| formula | symmetry | system | theory | result |
|---|---|---|---|---|
| NpSbBr6 | C2 | recoil-free γ-ray resonance absorption by neptunium-237 | r2SCAN+rVV10 | isomeric shift of Np referred to NpAl2 28 mm/s |
| CaNpS3 | Pnma | recoil-free γ-ray resonance absorption by neptunium-237 | r²SCAN | isomeric shift of Np referred to NpAl2 -1 mm/s |
| MgCdNp2O8 | Cmmm | 237Np Mössbauer spectrum | r²SCAN | isomeric shift of Np referred to NpAl2 -56 mm/s |
| NaNpPo2 | R-3m | recoil-free γ-ray resonance absorption by neptunium-237 | r2SCAN+rVV10 | isomeric shift of Np referred to NpAl2 25 mm/s |
| Co2NpCl8 | C2/c | recoil-free γ-ray resonance absorption by neptunium-237 | r2SCAN+rVV10 | isomeric shift of Np referred to NpAl2 0.00 mm/s |
| Na3Np2PuSe6 | C2/m | recoil-free γ-ray resonance absorption by neptunium-237 | r2SCAN+rVV10 | isomeric shift of Np referred to NpAl2 22 mm/s |
| Rb4Np3PuS8 | R-3m | 237Np Mössbauer spectrum | r2SCAN+rVV10 | isomeric shift of Np referred to NpAl2 23 mm/s |
| Cs3NpF7 | Cm | recoil-free γ-ray resonance absorption by neptunium-237 | r²SCAN | isomeric shift of Np referred to NpAl2 -6 mm/s |
| Na3Np3ZrS8 | R-3m | recoil-free γ-ray resonance absorption by neptunium-237 | r²SCAN | isomeric shift of Np referred to NpAl2 21 mm/s |
| Cs2TlNpCl6 | Pmmn | recoil-free γ-ray resonance absorption by neptunium-237 | r²SCAN | isomeric shift of Np referred to NpAl2 29 mm/s |
| Ag3NpI8 | R-3m | recoil-free γ-ray resonance absorption by neptunium-237 | r2SCAN+rVV10 | isomeric shift of Np referred to NpAl2 2 mm/s |
| Cs2Pd2NpTe4 | C2/m | recoil-free γ-ray resonance absorption by neptunium-237 | r2SCAN+rVV10 | isomeric shift of Np referred to NpAl2 13 mm/s |
| Rb2PbNpS4 | P2/m | recoil-free γ-ray resonance absorption by neptunium-237 | r2SCAN+rVV10 | isomeric shift of Np referred to NpAl2 -2 mm/s |
| Cs4NpF10 | I4/m | 237Np Mössbauer spectrum | r²SCAN | isomeric shift of Np referred to NpAl2 -57 mm/s |
| LiAcNpO5 | C2/c | recoil-free γ-ray resonance absorption by neptunium-237 | r²SCAN | isomeric shift of Np referred to NpAl2 -63 mm/s |
| RbTl2NpF8 | I-4m2 | 237Np Mössbauer spectrum | r²SCAN | isomeric shift of Np referred to NpAl2 -33 mm/s |
| RbAuNpS3 | Cmcm | recoil-free γ-ray resonance absorption by neptunium-237 | r2SCAN+rVV10 | isomeric shift of Np referred to NpAl2 2 mm/s |
| Rb2K3NpO6 | C2/m | recoil-free γ-ray resonance absorption by neptunium-237 | r²SCAN | isomeric shift of Np referred to NpAl2 -80 mm/s; eQV_zz(Np) -16.60 mm/s; main component Vzz of the EFG tensor at Np -8.49 ×10²¹ V/m²; EFG asymmetry parameter η at the Np site 0.62 |
| Na3MnNp2Te6 | C2/m | recoil-free γ-ray resonance absorption by neptunium-237 | r2SCAN+rVV10 | isomeric shift of Np referred to NpAl2 15 mm/s |
| RbNpTiO5 | C2/c | recoil-free γ-ray resonance absorption by neptunium-237 | r²SCAN | isomeric shift of Np referred to NpAl2 -37 mm/s |
| In2NpCl6 | P42/mnm | 237Np Mössbauer spectrum | r²SCAN | isomeric shift of Np referred to NpAl2 -3 mm/s |
| BaInNpBr6 | P-31c | recoil-free γ-ray resonance absorption by neptunium-237 | r²SCAN | isomeric shift of Np referred to NpAl2 29 mm/s |
| NpHTeI | R3m | recoil-free γ-ray resonance absorption by neptunium-237 | r2SCAN+rVV10 | isomeric shift of Np referred to NpAl2 10 mm/s |
| KZn2NpCl8 | R-3 | recoil-free γ-ray resonance absorption by neptunium-237 | r²SCAN | isomeric shift of Np referred to NpAl2 31 mm/s |
| Li3Pb2NpS6 | C2/m | recoil-free γ-ray resonance absorption by neptunium-237 | r²SCAN | isomeric shift of Np referred to NpAl2 -20 mm/s |
| LiNpSn2Cl8 | P-1 | 237Np Mössbauer spectrum | r²SCAN | isomeric shift of Np referred to NpAl2 31 mm/s |
| Cs5NpS6 | C2/m | recoil-free γ-ray resonance absorption by neptunium-237 | r2SCAN+rVV10 | isomeric shift of Np referred to NpAl2 -48 mm/s |
| KLiNp2Se4 | Cmcm | 237Np Mössbauer spectrum | r2SCAN+rVV10 | isomeric shift of Np referred to NpAl2 24 mm/s |